monoclinic ZrO₂, nitrogen at the oxygen position complexed with a hydrogen interstitial defect, charge +1, spin 1/2, on the O site with 3 Zr at a mean 2.09 Å, about C1 symmetry, nucleus: Zr with 6 O at 2.10 to 2.22 Å, 1 N at 2.22 Å and 1 H at 2.38 Å, 2.22 Å from the atom with the most spin by r2SCAN on HSE06 geometries (remark: this charge is never the stable one; the isotropic part lacks core polarization; in a test radical the isotropic part was over 25% off the all-electron value) -> axial hyperfine parameter b of ⁹¹Zr (defined by A∥ = a + 2b) -1.48 MHz
HfZrO₄ (#7), native oxygen interstitial complexed with a native oxygen interstitial, polar orthorhombic phase, Hf and Zr in alternate (001) planes, charge -1, spin 1/2, about C1 symmetry, nucleus: Zr with 9 O at 2.04 to 2.82 Å, 2.1 Å from the atom with the most spin by PBEsol on HSE06 geometries (remark: this charge is never the stable one; the isotropic part lacks core polarization) -> axial hyperfine parameter b of ⁹¹Zr (defined by A∥ = a + 2b) -0.91 MHz
quartz (SiO₂) (#154), zirconium at the silicon position complexed with a hydrogen interstitial defect, charge 0, spin 1/2, about C1 symmetry, nucleus: Zr with 4 O at 1.93 to 2.19 Å, part of the defect and with the most spin by HSE (remark: hardly checked against measurements for such a metal; this charge is never the stable one; the orbital term is left out, and may be large; the isotropic part lacks core polarization) -> axial hyperfine parameter b of ⁹¹Zr (defined by A∥ = a + 2b) -12.4 MHz
diamond cubic Si (Fd-3m), interstitial Zr, charge +2, spin 1, about C3v symmetry, nucleus: Zr with 10 Si at 2.52 to 2.85 Å, part of the defect and with the most spin by HSE (remark: hardly checked against measurements for such a metal; the orbital term is left out, and may be large; the isotropic part lacks core polarization) -> axial hyperfine parameter b of ⁹¹Zr (defined by A∥ = a + 2b) 3.10 MHz